Simulation summary

Nb4ZnB in P4/mcc by r²SCAN => imaginary part of the dielectric constant due to interband transitions at 3 eV 16, imaginary part of the dielectric constant due to interband transitions at 5 eV 12
Mg3Pd2Al9 in Immm by r²SCAN => imaginary part of the dielectric constant due to interband transitions at 3 eV 15, imaginary part of the dielectric constant due to interband transitions at 5 eV 4.2
BaLa4Se5 in C2/m by r2SCAN+rVV10 => avg. Bader charge (Ba) 1.27 e, avg. Bader charge (La) 1.57 e, avg. Bader charge (Se) -1.51 e
Ca3PdPt8 in R3m by r²SCAN => ρ × λ (worst axis) 18.0 ×10⁻¹⁶ Ω m²
Nb2AuC in R3m by r²SCAN => wavelength at the reflectance minimum 440 nm, dip reflectance 46 %
YCuSi in P4/nmm by r²SCAN => enthalpy of formation -0.68 eV per atom
Ca3Ce2UN6 in C2/m by r²SCAN => DOS at EF with SOC 0.59 per eV per atom
K3ScSb2O6 in P-3m1 by HSE => calculated direct gap Eg^dir 4.09 eV, calculated electronic band gap Eg with SOC included 3.69 eV, calculated smallest same-k valence-to-conduction gap with SOC 4.03 eV
SrRh2Ga2 in I4/mmm by r²SCAN => color coordinate L* 77, redness (a*) 7, b* value 1, chroma C* 7
TaNbRhPt in Pmmm by r²SCAN => imaginary part of the dielectric constant due to interband transitions at 0.5 eV 24, imaginary part of the dielectric constant due to interband transitions at 0.75 eV 18, imaginary part of the dielectric constant due to interband transitions at 1 eV 20, imaginary part of the dielectric constant due to interband transitions at 1.25 eV 22, imaginary part of the dielectric constant due to interband transitions at 1.5 eV 26, imaginary part of the dielectric constant due to interband transitions at 2 eV 36
Mg5PdIn6 in Immm by r²SCAN => ρ × λ (worst axis) 11.5 ×10⁻¹⁶ Ω m²
InV2O5 in Cmcm by HSE => calculated energy gap for one spin direction 5.63 eV